We ran PBE+D3(BJ) on TiSn3Si4S16 in I-4m2 (remark: doubtful: the cell and its end members may not have kept one structure) and found that its energy relative to the composition-weighted average of SnSiS4 and TiSiS4 in their P-4m2 forms is 4.356 meV per atom.